DFT results

r2SCAN+rVV10 run on orthorhombic Sb2Se3 in Pnma, interstitial Si finished: shortest Si–Se separation, defect charge +4 = 2.23 Å, shortest Si–Se separation, defect charge +2 = 2.27 Å, shortest Si–Se separation, defect charge 0 = 2.31 Å